layered hexagonal phase of Al$_{0.75}$Sc$_{0.25}$N containing zinc at 2.08% and zirconium at 2.08% of the cation sites, constrained to stay flat, cell and ions relaxed to zero stress, single Al$_{34}$Sc$_{12}$ZrZnN$_{48}$ SQS cell by DFT-LDA (remark: not checked against measurements) => energy relative to the wurtzite phase 67.0 meV per formula unit
zinc blende AlN with Be on 8.33% of the cation sites and Ge on 8.33% of the cation sites, stress-free, one quasi-random Al40Be4Ge4N48 cell by r²SCAN+rVV10 (remark: not checked against measurements) => energy relative to the wurtzite phase 20.5 meV per formula unit
layered hexagonal phase of Al$_{0.67}$Sc$_{0.33}$N containing magnesium at 8.33% and silicon at 8.33% of the cation sites, constrained to stay flat, cell and ions relaxed to zero stress, single Al$_{24}$Sc$_{16}$Si$_4$Mg$_4$N$_{48}$ SQS cell by DFT (PBEsol) (remark: not checked against measurements) => energy relative to the wurtzite phase 51.8 meV per formula unit
Be/Sn co-doped rocksalt AlN with 25% Be and 25% Sn on the cation sites, cell and ions relaxed to zero stress, single Al$_{24}$Be$_{12}$Sn$_{12}$N$_{48}$ SQS cell by DFT (PBEsol) (remark: the same calculation in r2SCAN+rVV10 missed its lab check) => energy relative to the wurtzite phase 390.5 meV per formula unit